the Au2CuO4 (100) surface in #88 was studied in r²SCAN+U+rVV10, where its surface energy equals 1.4 J/m².

Within r²SCAN+rVV10, MgMoO4 in R-3 is found to have a density of 3.77 g/cm³, an energy above competing phases of 97 meV/atom and a cohesive energy of 5.63 eV/atom.

The (001) surface of Ba5BeB2N6 in P4/mmm was studied in r²SCAN+rVV10 (remark: may be polar), where its surface energy equals 0.8 J/m².

Within HSE06, Nd2Te3O12 in P-3m1 (remark: 4f moments left out) is found to have a magnetic moment of 0.0 μB per atom.

Within r²SCAN, the (011) surface of Tb5NiBi2 in Pnma is found to have a surface energy of 0.8 J/m².

Within r²SCAN, CoLaSm2 in #62 is found to have a volume of 28 Å³ per atom.

Within r²SCAN, the Si2Ti (112) surface in #141 is found to have a work function of 4.3 eV. When Si2Ti (Fddd) is measured, the work function is 3.95 eV.

Within r²SCAN, Fe2Mn2O13Sr6 in #123 is found to have a formation energy of -2.6 eV per atom.